First-principles data

gas-phase dissociation In(CH2tBu)Cl2 → InCl2 + CH2tBu by r²SCAN-D4//ωB97X-D3(BJ) (remark: not checked against measurements) → bond cleavage energy at 0 K 2.38 eV
unmodified copper (100), ordered monolayer of the carboxylic acid C9H18O2 (R-COOH → RCOO* + ½ H2, R = octyl), packing density 5.26 molecules/nm², 2 per supercell by rev-vdW-DF2 (remark: this kind of calculation missed its lab check; such tilts were far too large) → average inclination of the tails to the substrate normal 31.5 deg
bare W(110) slab, reaction [C5H7O2]* + Mo(NMe2)4 → NMe2* + [C5H7O2]Mo(NMe2)3* (Mo(NMe2)4 = tetrakis(dimethylamido)molybdenum) at a full inhibitor layer of acetylacetone (enol) (bound by Hacac → C5H7O2* + ½ H2; 2.7 per nm²), supercell area 1.48 nm², p_gas = 10 Pa by transition-state theory on rev-vdW-DF2//r²SCAN+rVV10 (remark: not checked against measurements; from a constrained structure, not a true saddle; with estimated vibrations) → common logarithm of the forward reaction rate coefficient (per second, from the adsorbed state) at 250 °C -34.0
diamond cubic Si (Fd-3m), C on Si's site next to interstitial N, charge 0, spin 1/2, about C1 symmetry, nucleus: Si with 4 Si at 2.32 to 2.41 Å, 2.37 Å from the atom with the most spin by DD-PBE0 on HSE06 geometries (remark: the isotropic part lacks core polarization) → ²⁹Si isotropic hf coupling (A_xx + A_yy + A_zz)/3 -43.1 MHz, anisotropic part b of the silicon-29 hyperfine interaction (where A∥ = a + 2b) -3.29 MHz
reaction cymene* + O* → cyclo[C(CH(CH2)(CH3))CHCHC(CH3)CHCH]* + OH* on Ru(10-15), cymene: p-cymene by r²SCAN+rVV10//rev-vdW-DF2 (remark: not checked against measurements) → surface reaction energy ΔE, each adsorbate in its own cell 0.01 eV
non-crystalline Ga-Zn oxide of metal composition Ga:Zn = 1:5, Zn atom (neighbours O at 1.93, 1.97, 2.03 and 2.08 Å; nearest metal Zn at 2.86 Å; 4.25 Å from the defect) at an O vacancy (charge +1; the missing O was bonded to 2 Ga and 1 Zn; nearest metals Ga at 1.6 Å, Ga at 1.9 Å, Zn at 2.2 Å, Zn at 3.0 Å and Zn at 3.4 Å) by LAK on r²SCAN geometries (remark: a learned potential made the glass; the structure isn't a minimum in HSE06; this form is never the stable one in HSE06) → s contribution to the local spin moment in the PAW sphere 0.001 electrons, l = 1 projected spin population in the atom's PAW augmentation sphere 0.002 electrons, d-orbital spin population in the atom's PAW sphere 0.001 electrons
GaAs (F-43m) with a substitutional germanium concentration of 1.4×10²¹ cm⁻³ (6.25% of the arsenic sublattice), neutral dopants on a regular lattice, r2SCAN cell of the dopant-free crystal, SOC off by HSE06 on r²SCAN geometries (remark: not checked against measurements) → ΔE_VBM (doped minus undoped, host cores aligned) 0.218 eV, band-unfolding weight of the VBM state 94 %, Ge-projected weight of the valence-band edge 9.2 %, host-core-aligned shift of the conduction band minimum (CBM) with doping 0.142 eV, Bloch spectral weight of the CB edge 97 %, proportion of the CBM wavefunction residing on Ge 2.6 %
amorphous In-Ga oxide (In:Ga = 1:2), O atom (bonded to 2 In and 2 Ga; 3.57 Å from the defect) at interstitial H (charge -1; as a hydroxyl; nearest metals In at 2.6 Å, In at 2.8 Å, Ga at 2.9 Å, Ga at 3.0 Å and Ga at 3.4 Å) by DFT-r2SCAN (remark: such values missed their lab check; a learned potential made the glass; metals trap two of the electrons, and in HSE06 such forms are almost never as stable as charge +1) → C_Q (e²qQ/h) of ¹⁷O 1.60 MHz, electric field gradient asymmetry parameter 0.19
amorphous SiO2 surface bearing 4.1 OH per square nanometer, etch step (*O)2SiF2 + CH2F2(g) → (*O)SiF3 + *OCH2F (CH2F2 breaking the Si-O back bond; once the site has reacted with 1 HF), Si site with initial bond lengths Si-F 1.57, 1.58 Å and Si-O 1.60, 1.61 Å, breaking the 1.61 Å bond, 1.45 nm² cell by HSE06-D3(BJ)//r²SCAN+rVV10 (remark: not checked against measurements; one patch of a glass that a learned potential made; one site of one small amorphous model; the surface is metastable, as it has a lower form) → E_ads = E(surface + reactant) − E(surface) − E(reactant) -0.45 eV, reaction energy ΔE_r (product relative to isolated reactants) -0.36 eV, ΔE_rxn (separated reactants → product, best site found) -0.51 eV
Ir(111), with a quarter layer of O in fcc hollows (2×2), after adsorbing 15.7 Cl per nm², removal of one surface atom as IrCl3(g), 1.02 nm² supercell by rev-vdW-DF2//r²SCAN+rVV10 (remark: not checked against measurements; a rebuilt layer, which a real surface needn't reach; an upper bound; r2SCAN+rVV10's magnetism here may be an artefact) → ΔE_rem (minimum over sites found, any ligands supplied by the surface) 2.67 eV
tungstia (WO3) (P2_1/c, no. 14), sodium at an interstitial site (Na(i)) by DD-RSH-CAM (remark: a lower state may be missing; a less sure level; this method missed its lab check) → donor level (+/0) above E_v 3.44 eV, donor level (+/0) below E_c 0.43 eV
non-polar orthorhombic (Pbcn) HfO2 with Al on 12.5% of the cation sites, Ge on 6.25% of the cation sites and compensating vacancies on 3.12% of the O sites, stress-free, one quasi-random Hf26Al4Ge2O62 cell by r²SCAN+rVV10 → Al effective coordination number 5.0, mean bond distance of Al to its bonded neighbours 1.889 Å, Hf effective coordination number 5.7, mean bond distance of Hf to its bonded neighbours 2.073 Å, Ge effective coordination number 4.8, mean bond distance of Ge to its bonded neighbours 1.844 Å
hafnium monosilicide (HfSi) (Pnma, no. 62), hafnium-on-silicon antisite (HfSi) by RPBE + dilute-defect thermodynamics (remark: not checked against measurements) → E_f,eff (low T, stoichiometric composition) 4.85 eV
tetragonal (P42/nmc) HfO2 with uncompensated vacancies on 3.12% of the O sites, clamped to the polar phase's (111) plane at -2% biaxial strain, in its own lowest orientation, Hf32O62 cell by r²SCAN+rVV10 (remark: this method missed its lab check; the tetragonal cell is distorted, and is tetragonal only on average) → energy relative to the polar orthorhombic Pca2_1 film 36.2 meV per formula unit
clean Si(001)-2×1, with one Sb atom just under the site, reaction PH3(g) → PH2* + H* (dissociative adsorption) at the two atoms of one dimer (bare Si and bare Si), 2.36 nm² cell by r²SCAN+rVV10 → ΔZPE‡ (transition state minus adsorbed state) -0.10 eV, ZPE correction to the transition state energy, referenced to the separated reactants 0.00 eV, ZPE correction to the adsorption energy of the unreacted adsorbed state 0.10 eV, ZPE correction to the reaction energy, separated reactants → product 0.06 eV
In-Ga-Zn oxide (amorphous, 5:1:3 metal atomic ratio), In atom (bonded to 5 O; 3.58 Å from the defect) at interstitial H (charge -1; as H on metal; nearest metals In at 2.0 Å, In at 2.0 Å, Zn at 2.4 Å, Zn at 2.8 Å and In at 3.6 Å) by DFT-r2SCAN (remark: such values missed their lab check, which had only other elements; a learned potential made the glass; usually not the lowest form at this charge) → C_Q(¹¹⁵In) 230 MHz, electric field gradient asymmetry parameter 0.41
O-terminated TiN(111) with 1 ML O on the sites of the next N layer and H on 1/3 of the O atoms, reaction O-H* + MoCl5 → O-MoCl4* + HCl, supercell area 0.93 nm², p_gas = 10 Pa by transition-state theory on optB88-vdW//r²SCAN+rVV10 (remark: r2SCAN+rVV10 missed its lab check on sticking probabilities; the saddle may be that of another motion) → base-10 logarithm of the reverse rate coefficient in s⁻¹ at 250 °C 12.9, lg of the reactive collision probability at the surface at 250 °C 0.0
reaction Rh(chd)* → Rh* + chd* on Rh(111), chd: 1,3-cyclohexadiene by optB88-vdW//rev-vdW-DF2 (remark: this method puts whole depositions too far uphill) → surface reaction energy ΔE, each adsorbate in its own cell 0.18 eV
monolayer puckered GeS (free-standing) containing Cl_S by DFT-HSE06 → largest stable q (signed) 1 e, lowest thermodynamically stable charge state -1 e
4H-carborundum (P6_3mc, no. 186), selenium atom occupying a carbon lattice site (SeC), 4H phase, 1×10^20 cm^-3 neutral defects on hexagonal C sites, relaxation time approximation at 300 K by r²SCAN + T-matrix and Boltzmann transport (remark: this method missed its lab check) → frequency up to which the spectral thermal conductivity integrates to 50% of κ_lat 2.4 THz, cutoff phonon mean free path for 50% accumulation of κ_lat 1700 nm
gas-phase reaction [SnBr2]2 → 2 SnBr2 by a collision-limit estimate on ωB97M(2)//PBE0-D3(BJ) (remark: not checked against measurements) → log₁₀ of the upper-bound high-pressure-limit rate coefficient in s⁻¹ at 200 °C 7.0, log₁₀ of the upper-bound high-pressure-limit rate coefficient in s⁻¹ at 300 °C 9.1, log₁₀ of the upper-bound high-pressure-limit rate coefficient in s⁻¹ at 400 °C 10.6
SiCl3OH adsorbate on a Mo/Si-terminated (110) slab of tetragonal MoSi2 by rev-vdW-DF2 (remark: this method missed its lab check) → E_ads (negative if bound) -1.74 eV, formation energy referenced to gas-phase H2O, SiH4, HCl and H2 -5.02 eV
gaseous (CF3)2C=CH2, name: hexafluoroisobutene by ωB97X-D3(BJ) → q_Hirshfeld(CH2 group) 0.11 e, lowest Hirshfeld charge q(C) among C atoms with no bonded H neighbors -0.11 e, highest Hirshfeld net atomic charge on one carbon with no bonded hydrogen neighbours 0.21 e, partial charge per F atom (Hirshfeld) -0.08 e
atomic bromine adsorbed on molybdenum (110) with carbon preadsorbed at 8.9 atoms/nm², supercell area of 1.12 nm² by r²SCAN+rVV10//rev-vdW-DF2 (remark: the same calculation in rev-vdW-DF2 missed its lab check on clean surfaces; the surface itself rearranges; the layer rearranges into a lower form than its reference; the layer has a lower arrangement that the search missed; may include a further rebuilding of the surface) → E_ads (negative if bound) -4.34 eV, change in adsorption energy relative to the clean surface (positive = weaker binding) -0.11 eV
Al6Re (Cmcm, no. 63), disorder due to antisite defects, chemical long-range order 0.75 on a scale from 0 for random to 1 for ordered, stationary atoms, mean over directions by PBEsol + Kubo-Greenwood (remark: not checked against measurements; the perfect host distorts too) → ρ_res 162 μΩ cm
the gas-phase dissociative electron attachment e⁻ + V(NEtMe)2 → V(NEtMe)⁻ + NEtMe by ωB97M-V//ωB97X-D3(BJ) (remark: not checked against measurements) → 0 K thermochemical threshold energy 2.63 eV
hydroxylated anatase TiO2(001), OH_t density = 4.7 nm⁻² (t = terminal), reaction O-H* + Ti(OiPr)4 → O-Ti(OiPr)3* + iPrOH (first ligand exchange), 1.28 nm² supercell by ωB97M-V//r²SCAN+rVV10 (remark: not checked against measurements) → adsorption energy before reaction, E(adsorbed) − E(separated) -1.55 eV, energy of reaction between isolated reactants and isolated products -0.58 eV, reaction energy for the lowest-energy site found, between separated reactants and separated products -1.24 eV, reaction energy from separated reactants to adsorbed products, before desorption -1.47 eV, desorption energy of the gaseous product 0.89 eV
In-Ga-Zn oxide (amorphous, 1:1:4 metal atomic ratio), O atom (bonded to 1 In and 3 Zn at 2.00 to 2.11 Å), quenched, defect-free, sample ID 1 by r²SCAN with semicore states (remark: such values missed their lab check; a learned potential made the glass) → C_Q (e²qQ/h) of ¹⁷O 3.24 MHz
ZrSi (Cmcm), jump of one host Si atom into a neighboring Si vacancy, 3.77 Å jump with fractional vector -1, 0, 0 by LAK + a wind-force scattering model (remark: the same calculation in r2SCAN missed its lab check; its sign is often wrong in transition metals) → K (= Z*_w·ρ, j ∥ jump direction, negative along the electron flow) 62 μΩ cm
amorphous HfO2 surface bearing 6.7 OH groups per nm², dichlorobis(cyclopentadienyl)hafnium adsorbed on a full inhibitor layer of butanethiol (bound by BuSH + OH* → C4H9S* + H2O; 3.3 per nm²), less one molecule per cell,, supercell area 1.19 nm², p_gas = 10 Pa by transition-state theory on ωB97M-V//r²SCAN+rVV10 (remark: not checked against measurements; one patch of a glass that a learned potential made; with estimated vibrations) → log10 of the equilibrium fractional coverage of the molecular (non-dissociated) precursor state at 250 °C, ignoring its reactions -5.5
non-crystalline In-Ga oxide of metal composition In:Ga = 3:1, Ga atom (with a share of the trapped electrons; neighbours O at 1.86, 1.89 and 1.90 Å; nearest metal In at 2.59 Å; 2.46 Å from the defect) at interstitial H (charge -1; as a hydroxyl; nearest metals Ga at 2.5 Å, In at 2.6 Å, In at 2.9 Å, Ga at 3.0 Å and In at 3.1 Å) by LAK ΔSCF on r²SCAN geometries (remark: not checked against measurements; a learned potential made the glass; metals trap two of the electrons, and in HSE06 such forms are almost never as stable as charge +1; without the cell's charged background, about 0.2 eV higher per unit of positive charge) → ΔE_B(Ga 2p) with respect to the pristine-film Ga average -0.23 eV
Si–N bond cleavage in SiH(NH2)2–NHSiH3 (cluster model of H-rich nitride or polysilazane) by H3PO4 in aqueous solution, plus 3 explicit H2O, etchant conc. 1 M, proceeding associatively by r²SCAN-D4/SMD//B3LYP-D4 (remark: this method missed its lab check; probably overstates the barrier, as another protonated group would leave first; ωB97M-V's Si-N barriers are far below those from measured etch rates) → largest free energy barrier at 25 °C measured from the reactants or any preceding minimum 22.5 kJ mol⁻¹, per-bond log10 TST rate (rate in s⁻¹) for 1 M etchant at T = 25 °C 8.9